At the ωB97M-V//ωB97X-D3(BJ) level, gaseous GaMe3(OMe2) (name: (dimethyl ether)trimethylgallium) (remark: the ion is at best metastable) shows a Ga-centred 4p character of the orbital holding the additional electron in the fragmented anion of 58 %, a Ga-centred 4s character of the orbital holding the additional electron in the fragmented anion of 14 %, a H-centred 1s character of the orbital holding the additional electron in the fragmented anion of 9 %, a C-centred 2p character of the orbital holding the additional electron in the fragmented anion of 6 %, an excess-electron MO character beyond the occupied free-atom AO shells in the dissociated anion of 9 % and a root-mean-square (RMS) radius of the attached electron's orbital in the fragmented anion of 2.4 Å.

At the ωB97M-V//ωB97X-D3(BJ) level, gaseous GaH(NH3) (name: amminehydridogallium) (remark: the ion is at best metastable) shows a Ga-centred 4p character of the orbital holding the additional electron in the fragmented anion of 99 % and a root-mean-square (RMS) radius of the attached electron's orbital in the fragmented anion of 2.6 Å.

According to ωB97M-V//ωB97X-D3(BJ), gaseous GaH3(PMe3) (name: trihydrido(trimethylphosphine)gallium) (remark: the ion is at best metastable) has a Ga-centred 4p character of the orbital holding the additional electron in the fragmented anion of 80 %, a Ga-centred 4s character of the orbital holding the additional electron in the fragmented anion of 10 %, a H-centred 1s character of the orbital holding the additional electron in the fragmented anion of 7 % and a root-mean-square (RMS) radius of the attached electron's orbital in the fragmented anion of 2.2 Å.